DFT results

Compound; Space group; Theory; Bulk modulus [GPa]; observed
Sc; Fm-3m; MACE-MPA-0 (machine-learned potential); 49; Sc (α, hcp, P63/mmc): bulk modulus = 56.7 GPa (300 K)
In2GaAlS6; R3; SevenNet-0 (machine-learned potential); 64; -
TiN; -; DFT-PBE; 279; bulk modulus = 277 GPa
Ag3Zn3Sn2; Pm; MACE-MPA-0 (machine-learned potential); 52; -
Ba2HgZnO4; P4/mmm; MACE-MPA-0 (machine-learned potential); 55; -
NaScPBr; R3m; DFT-PBE; 35; -
CaHfAg7Hg3; Pm; MACE-MPA-0 (machine-learned potential); 56; -
In4Se3S; P3m1; PBE+D3(BJ); 28; -